Al1 N6 Sc4 Y1 in Cm, nitrogen-site selenium (next to 1 Al, 3 Sc and 2 Y), 1 in every 12 substituted by DFT-HSE06 → substitution energy E_sub 3.21 eV
Au1 Cu1 in Pm-3m, gold-site zirconium, 1 in every 16 substituted by r²SCAN+SOC → electronic density of states near the Fermi level (within about 0.4 eV) 0.294 states/eV per atom
C1 N2 O2 Y2 in P63/mmc, neutral missing carbon atom, 42 atoms/cell by DFT-r2SCAN → total spin magnetic moment of the cell 2 μB, maximum local spin moment 0.410 μB
As1 Sn2 Te1 in R3m, (11-20) facet, 6.1 Å thick layer by DFT-HSE06 → vacuum work function 4.74 eV
GaVO4 (gallium vanadate) in Cmcm by DFT-r2SCAN → average volume per atom 11.5 Å³ per atom
Cl3 K1 Tc1 in Cc, neutral missing potassium atom (site 1 of 2), 40 atoms/cell by DFT-HSE06 → calculated widest gap in the density of states around EF 1.288 eV, calculated HOMO-LUMO energy gap ΔEHL 1.197 eV, total spin magnetic moment of the cell 1 μB, maximum local spin moment 0.708 μB
Pt2 S3 Se5 V2 in Cm, sulfur-site phosphorus (site 2 of 3), 1 in every 6 substituted by PBEsol+DMFT → maximum long-time d-shell magnetic moment in the paramagnetic phase 1.151 μB, maximum short-time (τ = 0) d-shell moment 2.018 μB
LiHSe (lithium hydrogen selenide) in Ama2 by B3PW91 → calculated energy band gap 4.07 eV
Mg4 Sr1 in I4/m by DFT-HSE06 → calculated energy band gap 0.00 eV
Ga1 Ge1 Ir2 Sr2 in P4mm, germanium-site indium, 1 in every 4 substituted by DFT-r2SCAN → unit-cell parameter a 4.345 angstrom, lattice parameter c 7.574 angstrom, mean distance between the dopant and its 4 nearest neighbours 2.707 angstrom, lattice volume change on a per-atom basis 2.203 %
Al1 Cl1 S1, 2D sheet by mBEEF (remark: doubtful) → conduction band minimum below the vacuum level 4.24 eV
La4 Lu1 O9 Y1 in Cm, neutral missing lanthanum atom (site 3 of 4), 30 atoms per supercell, pure elements as reference by r²SCAN+D3(BJ) → E_form 13.52 eV
Cd2 Mg1 O8 Zn5 in Pm, neutral missing zinc atom (site 3 of 5), 32 atoms/cell by DD-r²SCANH → calculated HOMO-LUMO energy gap ΔEHL 1.380 eV, total spin magnetic moment of the cell 2 μB, maximum local spin moment 0.604 μB
N1 Ta1 W1 in P31m, (10-10) facet, 4.5 Å thick layer by optB88-vdW (remark: doubtful: it includes the strain energy of another functional's geometry) → specific surface energy 2.72 J/m²
Hg4 Mg1 S1 Te4 in I-4m2, (100) facet, 9.1 Å thick layer by DFT-HSE06 → average nearest-neighbor distance 2.697 angstrom, film thickness measured between the outermost atomic centers 8.261 angstrom, minimum nearest-neighbour distance 2.483 angstrom
AgNCO in P21/m by LMBJ → calculated widest gap in the density of states around EF 4.136 eV, calculated HOMO-LUMO energy gap ΔEHL 4.136 eV
Mg1 Se2 Sr1 in R-3m, (10-10) facet, 9.5 Å thick layer by PBEsol+D3 (remark: doubtful: the cells may differ in a second way, such as a distortion that only some of them made, so their differences needn't come from the stated change) → calculated minimum vertical band gap 0.861 eV
Ba3 Ir1 O6 in C2/m, (010) facet, 12.0 Å thick layer by DFT-PBEsol (remark: not the ground state) → vacuum work function 3.62 eV
RbMgCl3 in P63/mmc, neutral Rb vacancy (site 2 of 2), 40-atom cell, from the pure elements by DFT-r2SCAN → E_form 6.00 eV
Al1 Au2 Ba1 Ga1 in I-4m2, (100) facet, 8.9 Å thick layer by DFT-PBEsol → electronic density of states near the Fermi level (within about 0.2 eV) 0.718 states/eV per atom
O5 Ru2 in C2/c, oxygen-site phosphorus (site 2 of 3), 1 in every 20 substituted by r²SCAN+D3(BJ) → electronic density of states near the Fermi level (within about 0.4 eV) 0.604 states/eV per atom
PdPt3O2Cl4 in C2/m by DFT-r2SCAN → direction-averaged hole mass mh (harmonic mean) 1.600 m_e, enthalpy of mixing ΔH_mix from the I41/amd end members Pd2OCl2 and Pt2OCl2 -2.420 meV per atom
As1 Ga2 In2 N3 in R3m, neutral missing nitrogen atom (next to 1 Ga), 32 atoms per supercell, pure elements as reference by PET-MAD-S 1.6 (machine-learned potential) → E_form 1.65 eV
NbFeIrAl in F-43m by DFT-PBEsol → average volume per atom 13.9 Å³ per atom